Computed values

Task: estimate the B2GP-PLYP-D3(BJ)//ωB97X-D3(BJ) result for the gas-phase dissociation Ti(NHMe)(OMe)3 → Ti(NHMe)(OMe)2 + OCH3 (remark: not checked against measurements).
Answer: bond dissociation energy at 0 K 4.22 eV

Q: What does r²SCAN give for amorphous WN with one added Ir atom (relaxed from the largest voids, site-averaged) (remark: this method missed its lab check; a learned potential made the glass; the glass settled further at some sites; other atoms move most in some hops; single hops understate the barrier to diffusion)?
A: The barrier of the easiest single hop is 1.42 eV and the solution energy at the easiest hop's saddle (against bulk Ir) is 2.34 eV.

Task: estimate the r2SCAN-D4//ωB97X-D3(BJ) result for the gas-phase dissociation NiF(dmamp) → NiF + dmamp (dmamp: 1-dimethylamino-2-methyl-2-propoxo) (remark: not checked against measurements; an electronic state is unsure).
Answer: bond dissociation energy at 0 K 4.67 eV

Q: What does HSE06 give for interstitial B in diamond cubic elemental silicon in Fd-3m (charge 0, spin 1/2, about Cs symmetry, nucleus: Si with 1 B at 2.02 Å and 3 Si at 2.35 to 2.38 Å, 2.02 Å from the atom with the most spin) (remark: this charge is never the stable one; the isotropic part lacks core polarization)?
A: The principal ²⁹Si hyperfine value (smallest in size) is -19.5 MHz, the principal ²⁹Si hyperfine value (middle in size) is -20.1 MHz and the principal ²⁹Si hyperfine value (largest in size) is -22.5 MHz.

Q: What does binary-encounter-Bethe (BEB) theory on Hartree-Fock orbitals with an ωB97M-V threshold give for gaseous C2H2 (name: acetylene) (remark: not checked against measurements)?
A: The total electron-impact ionization cross section at 100 eV is 4.29 Å², the total electron-impact ionization cross section at 200 eV is 3.37 Å², the total electron-impact ionization cross section at 500 eV is 1.96 Å² and the total electron-impact ionization cross section at 1000 eV is 1.19 Å².

Q: What does DD-r2SCAN give for an Au atom occupying a Ga lattice site in beta-gallium sesquioxide in C2/m (ground-state structure at each charge state q) (remark: the supercell may bias an open shell's anisotropy; not checked against measurements)?
A: The slope of the formation energy with tensile biaxial strain in the (001) plane (charge +1, Fermi level at the valence band top) is -92 meV/% and the slope of the formation energy with tensile strain under uniaxial stress along [100] (charge +1, Fermi level at the valence band top) is 12 meV/%.

Task: estimate the HSE06 on r2SCAN geometries result for a Zn atom (bonded to 3 O; 2.32 Å from the defect) at an O vacancy holding one H (charge +1; as H on metal; the missing O was bonded to 1 In and 2 Zn; nearest metals In at 1.9 Å, Zn at 2.2 Å, Zn at 2.3 Å, Zn at 3.3 Å and In at 4.1 Å) in a-InGaZnO4 at a low density of 5.24 g/cm³ (remark: such values missed their lab check; a learned potential made the glass; includes a lasting rearrangement of the glass).
Answer: quadrupole coupling C_Q of ⁶⁷Zn 49.3 MHz

Q: What does r2SCAN+rVV10 give for the reaction O-H* + HfCp2Me2 → O-Hf(C5H5)2Me* + CH4 (first ligand exchange) on hydroxylated (-111) surface of monoclinic HfO2, bearing 2.3 terminal and 2.3 bridging OH groups per square nanometre (A = 1.31 nm² per surface cell)?
A: The H-C distance at the transition state (a bond that the reaction forms) is 1.48 Å, the Hf-O distance at the transition state (a bond that the reaction forms) is 2.19 Å, the O-H distance at the transition state (a bond that the reaction breaks) is 1.13 Å, the Hf-C distance at the transition state (a bond that the reaction breaks) is 2.60 Å and the lower bound on the transition state's imaginary frequency is 788 cm-1.

Q: What does TASK on r2SCAN geometries give for GaAs (F-43m) with Ge on 1.56% of the Ga sites (3.4×10²⁰ cm⁻³) (periodic array of neutral dopants, at the undoped r2SCAN lattice, no spin-orbit coupling) (remark: not checked against measurements)?
A: The band velocity relative to the undoped band's (corrected for the array's band folding, at the Fermi surface) is 0.96, the spectral weight kept by the unfolded band (at the Fermi surface) is 76 %, the share of the band on Ge (at the Fermi surface) is 1.8 % and the share of the band on the replaced atom before doping (at the Fermi surface) is 1.0 %.

Task: estimate the DD-RSH-CAM result for a La atom occupying a Ge lattice site in ordered Ge0.25Si0.75 in P-4m2 (alloy with an ordered atomic arrangement).
Answer: distance from the La atom to its nearest neighbour, Si (charge +1) 2.85 Å, displacement of the La atom from the lattice site (charge +1) 1.09 Å, distance from the La atom to its nearest neighbour, Si (charge 0) 2.95 Å, displacement of the La atom from the lattice site (charge 0) 1.02 Å, distance from the La atom to its nearest neighbour, Si (charge -1) 2.82 Å and displacement of the La atom from the lattice site (charge -1) 1.07 Å

Q: What does rev-vdW-DF2 give for CH3NC adsorbed on Sc/Si-terminated ScSi(010) (axes c < a < b) (remark: this method missed its lab check)?
A: The formation energy (against CH4(g), NH3(g) and H2(g)) is 2.16 eV.

Task: estimate the optB88-vdW//rev-vdW-DF2 result for the reaction Ni(EtCp)2* → Ni(cyclo[C(CHCH3)CHCHCHCH])(EtCp)* + H* on Ni-terminated δ-Ni2Si(100) (axes b < a < c) precovered with 22.9 Ni per nm² (in-plane cell area 1.57 nm²) (remark: the same calculation in rev-vdW-DF2 missed its lab check on clean surfaces' barriers).
Answer: activation barrier from the adsorbed reactant 0.33 eV, energy of the transition state relative to the gas-phase reactant -2.18 eV and energy of the transition state less that on the clean surface, both relative to the gas -0.76 eV